First-principles data

| Formula | Functional | Remark | Mean magnetic moment of Mo [μB] | Mean magnetic moment of Ti [μB] |
|---|---|---|---|---|
| a random bcc Mo0.5Ti0.5 alloy | r²SCAN | this method probably overstates the magnetism | 0.00 | 0.06 |